Computed values

Within r²SCAN, oxygen on the carbon site at the undissociated screw dislocation in carborundum (F-43m, no. 216) (Burgers vector 1/2⟨110⟩, line along ⟨110⟩, core structure: glide set, reconstructed with a double period, one defect per 12.3 Å of line) (remark: not checked against measurements) is found to have a transition level above the bulk valence band (+2/+1, at the core) of 0.69 eV, a transition level above the bulk valence band (+1/0, at the core) of 1.23 eV, a transition level above the bulk valence band (+2/+1, in the bulk) of 1.43 eV and a transition level above the bulk valence band (+1/0, in the bulk) of 1.69 eV.